DFT results

compound	space group	system	functional	remark	result
AuCu2SiS4	I-42m	(100) surface, 13.4 Å film	GGA-PBEsol	-	density of states within about 0.2 eV of the Fermi level 0.630 states/eV per atom
Zr2TiN (zirconium titanium nitride)	Immm	(100) facet, 9.9 Å film	r2SCAN+SOC	-	density of states within about 0.2 eV of the Fermi level 0.828 states/eV per atom
Zr4TiC5	I4/mmm	(110) surface, 4.6 Å film	HSE	-	density of states within about 0.2 eV of the Fermi level 0.048 states/eV per atom
Cr2ZrS4 (chromium zirconium sulfide)	C2/m	-	LDA+SOC	-	density of states within about 0.2 eV of the Fermi level 0.518 states/eV per atom; largest spin moment on one atom 2.576 μB; largest orbital moment on one atom, in size 0.015 μB
Mn2CoZn	-	(110) film, about 8 Å thick, with Mg for the outermost Zn	HSE12s	-	density of states within about 0.2 eV of the Fermi level 0.274 states/eV per atom; spin polarisation near the Fermi level -5.25 %; largest spin moment on one atom 4.273 μB
Mg2B	C2/m	-	r2SCAN+rVV10	-	density of states within about 0.2 eV of the Fermi level 0.292 states/eV per atom
TaPt	Pmma	(001) surface, 19.9 Å film	MVS	-	density of states within about 0.2 eV of the Fermi level 0.786 states/eV per atom
SrMgCu2Zn2 intermetallic	P-3m1	(11-20) facet, 8.6 Å film	GGA-PBEsol	doubtful	density of states within about 0.2 eV of the Fermi level 0.588 states/eV per atom
NbVB (niobium vanadium boride)	I4/mmm	(100) facet, 9.9 Å film	HSE	-	density of states within about 0.2 eV of the Fermi level 0.512 states/eV per atom
EuIrSn2	Cmcm	(001) surface, 7.5 Å film	HISS	-	density of states within about 0.2 eV of the Fermi level 0.397 states/eV per atom; spin polarisation near the Fermi level 7.04 %; largest spin moment on one atom 6.951 μB
Sc3Te4 (scandium telluride)	C2/m	-	HSE12	-	density of states within about 0.2 eV of the Fermi level 0.348 states/eV per atom
La8Ag2Al intermetallic	C2/m	(110) facet, 14.8 Å film	r²SCAN	-	density of states within about 0.2 eV of the Fermi level 1.115 states/eV per atom